Computed values

Y₄HfIr₅ (P4/mmm) was studied in r2SCAN, where its ħω_p (intraband, unscreened) equals 4.13 eV, its minimum unscreened ħω_p over polarizations equals 3.43 eV, its lowest plasmon energy equals 13.01 eV, its plasmonic figure of merit −ε′/ε″ at 633 nm equals 0.55, its solar absorptance of an opaque sample equals 38 % and its T_lum (film thickness 10 nm) equals 41 %.

TiCo₃B₂ (P6/mmm) was studied in r2SCAN, where its ħω_p (intraband, unscreened) equals 4.02 eV, its minimum unscreened ħω_p over polarizations equals 2.41 eV, its lowest plasmon energy equals 17.20 eV, its plasmonic figure of merit −ε′/ε″ at 633 nm equals 0.13, its solar absorptance of an opaque sample equals 39 % and its T_lum (film thickness 10 nm) equals 22 %.

Within r2SCAN, FeNiIrZn (I4̄m2) is found to have a ħω_p (intraband, unscreened) of 5.46 eV, a minimum unscreened ħω_p over polarizations of 4.50 eV, a lowest plasmon energy of 14.03 eV, a solar absorptance of an opaque sample of 39 %, a T_lum (film thickness 10 nm) of 15 % and a bandwidth of hyperbolic dispersion of 0.00 eV.

Within r2SCAN, Ba₂Au₆GeSb (C2/m) is found to have a ħω_p (intraband, unscreened) of 4.31 eV, a minimum unscreened ħω_p over polarizations of 3.02 eV, a lowest plasmon energy of 9.48 eV, a plasmonic figure of merit −ε′/ε″ at 633 nm of 0.55, a solar absorptance of an opaque sample of 37 % and a T_lum (film thickness 10 nm) of 36 %.

BaZrIr (P4/nmm) was studied in r2SCAN, where its ħω_p (intraband, unscreened) equals 2.96 eV, its minimum unscreened ħω_p over polarizations equals 2.46 eV, its lowest plasmon energy equals 11.20 eV, its solar absorptance of an opaque sample equals 53 %, its T_lum (film thickness 10 nm) equals 36 % and its bandwidth of hyperbolic dispersion equals 0.00 eV.

Within r2SCAN, Ba₂RhGa₇ (P4̄m2) is found to have a ħω_p (intraband, unscreened) of 3.76 eV, a minimum unscreened ħω_p over polarizations of 2.68 eV, a lowest plasmon energy of 11.93 eV, a plasmonic figure of merit −ε′/ε″ at 633 nm of 0.39, a solar absorptance of an opaque sample of 39 % and a T_lum (film thickness 10 nm) of 23 %.

Ca2AgZn16 (R3m) was studied in r2SCAN, where its ħω_p (intraband, unscreened) equals 4.81 eV, its minimum unscreened ħω_p over polarizations equals 4.54 eV, its lowest plasmon energy equals 11.55 eV, its plasmonic figure of merit −ε′/ε″ at 633 nm equals 0.47, its solar absorptance of an opaque sample equals 26 % and its T_lum (film thickness 10 nm) equals 16 %.

MoFe₃ (P4/mmm) was studied in r2SCAN, where its ħω_p (intraband, unscreened) equals 5.05 eV, its minimum unscreened ħω_p over polarizations equals 4.84 eV, its lowest plasmon energy equals 9.87 eV, its plasmonic figure of merit −ε′/ε″ at 633 nm equals 0.06, its solar absorptance of an opaque sample equals 37 % and its T_lum (film thickness 10 nm) equals 18 %.

Within r2SCAN, TbNiGe₂ (Cmcm) is found to have a ħω_p (intraband, unscreened) of 4.60 eV, a minimum unscreened ħω_p over polarizations of 3.56 eV, a lowest plasmon energy of 16.58 eV, a solar absorptance of an opaque sample of 45 %, a T_lum (film thickness 10 nm) of 28 % and a bandwidth of hyperbolic dispersion of 0.00 eV.

AuHg3Br (R-3m) was studied in r²SCAN+rVV10, where its ħω_p (intraband, unscreened) equals 4.20 eV, its minimum unscreened ħω_p over polarizations equals 3.83 eV, its solar absorptance of an opaque sample equals 54 %, its T_lum (film thickness 10 nm) equals 36 %, its bandwidth of hyperbolic dispersion equals 0.08 eV and its average interband dielectric loss factor ε″ over the 800–2500 nm band equals 7.7.

Li₂Pd₅Sn (I4/mmm) was studied in r2SCAN, where its ħω_p (intraband, unscreened) equals 3.83 eV, its minimum unscreened ħω_p over polarizations equals 3.62 eV, its plasmonic figure of merit −ε′/ε″ at 633 nm equals 0.19, its solar absorptance of an opaque sample equals 38 %, its T_lum (film thickness 10 nm) equals 27 % and its bandwidth of hyperbolic dispersion equals 0.00 eV.

Within r2SCAN, TiNbPdZn (P4mm) is found to have a ħω_p (intraband, unscreened) of 3.95 eV, a minimum unscreened ħω_p over polarizations of 3.63 eV, a lowest plasmon energy of 13.96 eV, a plasmonic figure of merit −ε′/ε″ at 633 nm of 0.33, a solar absorptance of an opaque sample of 37 % and a T_lum (film thickness 10 nm) of 21 %.

Within r2SCAN, LaPd₂Sn₂ (C2/m) is found to have a ħω_p (intraband, unscreened) of 4.96 eV, a minimum unscreened ħω_p over polarizations of 4.65 eV, a lowest plasmon energy of 12.51 eV, a plasmonic figure of merit −ε′/ε″ at 633 nm of 0.20, a solar absorptance of an opaque sample of 44 % and a T_lum (film thickness 10 nm) of 43 %.

Pt₇InGe₂Bi₂ (I4/mmm) was studied in r2SCAN, where its ħω_p (intraband, unscreened) equals 4.68 eV, its minimum unscreened ħω_p over polarizations equals 3.17 eV, its plasmonic figure of merit −ε′/ε″ at 633 nm equals 0.10, its solar absorptance of an opaque sample equals 34 %, its T_lum (film thickness 10 nm) equals 18 % and its bandwidth of hyperbolic dispersion equals 0.00 eV.

La₃Rh₂PdSn₃ (P6̄2m) was studied in r2SCAN, where its ħω_p (intraband, unscreened) equals 2.93 eV, its minimum unscreened ħω_p over polarizations equals 2.40 eV, its lowest plasmon energy equals 13.30 eV, its solar absorptance of an opaque sample equals 47 %, its T_lum (film thickness 10 nm) equals 23 % and its bandwidth of hyperbolic dispersion equals 0.00 eV.

La₈PdCu₂ (C2/m) was studied in r2SCAN, where its ħω_p (intraband, unscreened) equals 2.45 eV, its minimum unscreened ħω_p over polarizations equals 1.88 eV, its lowest plasmon energy equals 10.67 eV, its plasmonic figure of merit −ε′/ε″ at 633 nm equals 0.51, its solar absorptance of an opaque sample equals 34 % and its T_lum (film thickness 10 nm) equals 23 %.

Sc₂Ru₅SnB₂ (P4/mbm) was studied in r2SCAN, where its ħω_p (intraband, unscreened) equals 3.60 eV, its minimum unscreened ħω_p over polarizations equals 2.34 eV, its lowest plasmon energy equals 21.42 eV, its solar absorptance of an opaque sample equals 46 %, its T_lum (film thickness 10 nm) equals 34 % and its bandwidth of hyperbolic dispersion equals 0.00 eV.

Ca₂Cu₄Sn₃Ge (P4̄m2) was studied in r2SCAN, where its ħω_p (intraband, unscreened) equals 5.75 eV, its minimum unscreened ħω_p over polarizations equals 5.10 eV, its lowest plasmon energy equals 12.97 eV, its plasmonic figure of merit −ε′/ε″ at 633 nm equals 0.99, its solar absorptance of an opaque sample equals 34 % and its T_lum (film thickness 10 nm) equals 49 %.

Within r2SCAN, Ba₃In₉Sn₂ (Immm) is found to have a ħω_p (intraband, unscreened) of 3.62 eV, a minimum unscreened ħω_p over polarizations of 3.45 eV, a lowest plasmon energy of 10.75 eV, a plasmonic figure of merit −ε′/ε″ at 633 nm of 0.29, a solar absorptance of an opaque sample of 33 % and a T_lum (film thickness 10 nm) of 20 %.

Within r2SCAN, Th₆Cd₇ (Pbam) is found to have a ħω_p (intraband, unscreened) of 1.97 eV, a minimum unscreened ħω_p over polarizations of 1.78 eV, a lowest plasmon energy of 12.33 eV, a plasmonic figure of merit −ε′/ε″ at 633 nm of 0.66, a solar absorptance of an opaque sample of 28 % and a T_lum (film thickness 10 nm) of 16 %.

Within r2SCAN, Ag₃Bi₄S₈ (C2/m) is found to have a ħω_p (intraband, unscreened) of 2.21 eV, a minimum unscreened ħω_p over polarizations of 1.93 eV, a lowest plasmon energy of 17.40 eV, a solar absorptance of an opaque sample of 58 %, a T_lum (film thickness 10 nm) of 28 % and a bandwidth of hyperbolic dispersion of 0.00 eV.

La₃Pt₂Zn₄ (C2/m) was studied in r2SCAN, where its ħω_p (intraband, unscreened) equals 3.97 eV, its minimum unscreened ħω_p over polarizations equals 3.45 eV, its lowest plasmon energy equals 12.05 eV, its plasmonic figure of merit −ε′/ε″ at 633 nm equals 1.1, its solar absorptance of an opaque sample equals 33 % and its T_lum (film thickness 10 nm) equals 42 %.

Within r2SCAN, Hf5Si3 (I4/mcm) is found to have a ħω_p (intraband, unscreened) of 2.60 eV, a minimum unscreened ħω_p over polarizations of 2.20 eV, a lowest plasmon energy of 18.37 eV, a solar absorptance of an opaque sample of 47 %, a T_lum (film thickness 10 nm) of 27 % and a bandwidth of hyperbolic dispersion of 0.00 eV.

Zr3BBi (Cmcm) was studied in r2SCAN, where its ħω_p (intraband, unscreened) equals 3.40 eV, its minimum unscreened ħω_p over polarizations equals 3.02 eV, its lowest plasmon energy equals 16.99 eV, its solar absorptance of an opaque sample equals 50 %, its T_lum (film thickness 10 nm) equals 27 % and its bandwidth of hyperbolic dispersion equals 0.00 eV.

Within r²SCAN+rVV10, Ba3Pd2As4 (C2/m) is found to have a ħω_p (intraband, unscreened) of 2.41 eV, a minimum unscreened ħω_p over polarizations of 1.24 eV, a lowest plasmon energy of 11.90 eV, a solar absorptance of an opaque sample of 60 %, a T_lum (film thickness 10 nm) of 34 % and a bandwidth of hyperbolic dispersion of 0.09 eV.

Y3Mg3Ir2Cu (P-62m) was studied in r2SCAN, where its ħω_p (intraband, unscreened) equals 3.31 eV, its minimum unscreened ħω_p over polarizations equals 2.72 eV, its lowest plasmon energy equals 13.09 eV, its plasmonic figure of merit −ε′/ε″ at 633 nm equals 0.34, its solar absorptance of an opaque sample equals 37 % and its T_lum (film thickness 10 nm) equals 23 %.

Within r2SCAN, NiRu2Ir3 (P21/m) is found to have a ħω_p (intraband, unscreened) of 4.90 eV, a minimum unscreened ħω_p over polarizations of 4.35 eV, a plasmonic figure of merit −ε′/ε″ at 633 nm of 0.64, a solar absorptance of an opaque sample of 21 %, a T_lum (film thickness 10 nm) of 8 % and a bandwidth of hyperbolic dispersion of 0.00 eV.

Within r²SCAN+rVV10, La₄PtPTe₂ (P2/m) is found to have a ħω_p (intraband, unscreened) of 2.25 eV, a minimum unscreened ħω_p over polarizations of 1.73 eV, a lowest plasmon energy of 13.89 eV, a solar absorptance of an opaque sample of 66 %, a T_lum (film thickness 10 nm) of 57 % and a bandwidth of hyperbolic dispersion of 0.00 eV.

Sr₂Au₃Al₄Si (P4̄m2) was studied in r2SCAN, where its ħω_p (intraband, unscreened) equals 4.96 eV, its minimum unscreened ħω_p over polarizations equals 3.11 eV, its lowest plasmon energy equals 12.61 eV, its plasmonic figure of merit −ε′/ε″ at 633 nm equals 0.47, its solar absorptance of an opaque sample equals 35 % and its T_lum (film thickness 10 nm) equals 31 %.

Pd₅Ag₄Zn (P4/mmm) was studied in r2SCAN, where its ħω_p (intraband, unscreened) equals 6.60 eV, its minimum unscreened ħω_p over polarizations equals 6.26 eV, its plasmonic figure of merit −ε′/ε″ at 633 nm equals 0.39, its solar absorptance of an opaque sample equals 35 %, its T_lum (film thickness 10 nm) equals 31 % and its bandwidth of hyperbolic dispersion equals 0.00 eV.

Within r2SCAN, Y₂Ni₄SbAs₃ (P4̄m2) is found to have a ħω_p (intraband, unscreened) of 3.51 eV, a lowest plasmon energy of 17.49 eV, a solar absorptance of an opaque sample of 46 %, a T_lum (film thickness 10 nm) of 27 %, a bandwidth of hyperbolic dispersion of 0.00 eV and an average interband dielectric loss factor ε″ over the 800–2500 nm band of 30.

CaMg2Zn10 (Fmmm) was studied in r2SCAN, where its ħω_p (intraband, unscreened) equals 5.86 eV, its minimum unscreened ħω_p over polarizations equals 5.30 eV, its lowest plasmon energy equals 11.72 eV, its plasmonic figure of merit −ε′/ε″ at 633 nm equals 1.0, its solar absorptance of an opaque sample equals 22 % and its T_lum (film thickness 10 nm) equals 15 %.